[r2SCAN + transition-state theory with r2SCAN vibrations] atomic Sc adsorbed on the Al-terminated (111) surface of Al2Sc (Strukturbericht C15), bulk-truncated surface, most stable termination (remark: this method missed its lab check on pure metals' adatoms; uses lower magnetic states in which it wasn't relaxed): log10 of the surface-defect hopping diffusivity in cm²/s at 300 °C = -17.4, log10 of the surface mass-transport diffusivity δD (cm³/s) at 100 °C, stoichiometric crystal = -40.0, log10 of the surface mass-transport diffusivity δD (cm³/s) at 300 °C, stoichiometric crystal = -29.1, log10 of the surface mass-transport diffusivity δD (cm³/s) at 400 °C, stoichiometric crystal = -26.1
[LAK] BaSi (Cmcm), crystal structure from r2SCAN, cell edges c, a, b in order of increasing length: ⟨v_F⟩ = 4.65 ×10⁵ m/s